Simulation summary

Formula; Case; Functional; Remark; Result
cubic antiperovskite AlLa₃N; at the r2SCAN equilibrium geometry; LAK; without dispersion, so weakly bound layers or chains may lie too far apart; average Fermi velocity 4.97 ×10⁵ m/s
HF₂⁻-mediated Sc–O bond scission in the Sc₂O₃ model cluster Sc(OH)F(H₂O)-OSc(OH)₂(H₂O) in water; alternative path (not the lowest found) with the incoming ligand adding to the metal first, 3 extra explicit waters, 1 M etchant; r2SCAN-D4/SMD//B3LYP-D4; "this method missed its lab check; the metal has fewer neighbors than in many solids, so may react far more easily than its film; the metal may hold too few waters; ωB97M-V's barriers on metals are below measured ones; forms with a further bridge, which can be much lower, were left out"; Gibbs free energy barrier at 25 °C (largest rise from the reactants or any preceding minimum) 47.2 kJ/mol
one W atom on free-standing monolayer 1H-MoS2 with two S vacancies, one in each face and as close as they can be, at 6% biaxial tension; at the transition state for passing through; r2SCAN+rVV10; -; "d_⊥ from the sheet mid-plane 0.00 Å; Bader charge of W 0.17 e; local magnetic moment on the W atom from Hirshfeld partitioning 0.15 μB; total spin moment of the cell 2 μB; nearest-neighbour W–Mo distance 2.38 Å; structural deformation energy of the sheet 0.59 eV"
zincblende GeSi; vanadium interstitial, chemically ordered alloy, total spin moment of 4 μ_B in the +1 charge state and 3 μ_B in the 0 charge state, with the 0 state in a metastable geometry; DFT (r2SCAN); "a lower electronic state was found; such values missed their lab check"; "reorganization energy in charge state +1, from the optimized geometry of charge state 0 0.06 eV; Huang–Rhys factor S for relaxation in charge state +1 from the geometry of charge state 0 3.0; effective vibrational energy ħΩ of the charge +1 state along the +1/0 configuration coordinate 19 meV; reorganization energy in charge state 0, from the optimized geometry of charge state +1 0.04 eV; Huang–Rhys factor S for relaxation in charge state 0 from the geometry of charge state +1 2.2; effective vibrational energy ħΩ of the charge 0 state along the +1/0 configuration coordinate 17 meV"
gaseous NbI5 in the saturated vapor over solid Nb2I10; crystalline molecular solid, P1̄ symmetry, primitive-cell Z = 1; r2SCAN+rVV10//rev-vdW-DF2; "the same calculation in rev-vdW-DF2 missed its lab check on differences between like compounds; melting and decomposition are ignored; the crystal's vibrations may need more k-points"; amount fraction at the temperature at which the equilibrium vapour pressure is 1 Torr 1
amorphous ternary oxide containing indium and gallium in a mole ratio of 1 to 1; O atom (bonded to 2 In and 2 Ga at 1.86 to 2.31 Å), no defects, quench #2; r2SCAN with semicore states; "such values missed their lab check; a learned potential made the glass"; ¹⁷O quadrupolar coupling constant C_Q 2.67 MHz
non-crystalline SiO₂ carrying 4.1 Si-CH₃ moieties per nm²; etch step (*O)3Si(CH3) + H2O(g) → (*O)3Si(OH) + CH4(g) (H2O replacing CH3), four-coordinate Si site, Si-O = 1.61/1.64/1.66 Å and Si-C = 1.84 Å in the initial state, 1.84 Å bond dissociates, 1.45 nm² periodic cell; r2SCAN+rVV10; "one patch of a glass that a learned potential made; one site of one small amorphous model"; "vacuum-referenced highest occupied eigenvalue of the slab prior to the step -7.25 eV; slab LUMO energy vs. vacuum before the reaction step -1.11 eV; outward dipole moment of the cell at the TS relative to the unreacted surface 0.20 e Å"
amorphous Al₂O₃ surface with an OH density of 7.2 nm⁻²; "reaction O-H* + Hf(NMe2)4 → O-Hf(NMe2)3* + HNMe2 (Hf(NMe2)4 = tetrakis(dimethylamido)hafnium) at a full inhibitor layer of acetic acid (bound by AcOH + OH* → C2H3O2* + H2O; 5.4 per nm²), lateral cell area: 1.11 nm²"; r2SCAN+rVV10; "not checked against measurements; one patch of a glass that a learned potential made; the reference layer relaxed to a lower form; the slab has a lower form"; "TS energy relative to separated reactants 1.08 eV; activation energy from the adsorbed state 2.09 eV"